{"formula": "gas-phase reaction BiMe2(NHtBu) → BiMe2 + NHtBu", "xc": "PBE0-D3(BJ)", "remark": "not checked against measurements", "bond dissociation enthalpy at 298 K [kJ/mol]": 202.1, "reaction entropy at 298 K and 1 bar [J/(mol K)]": 184}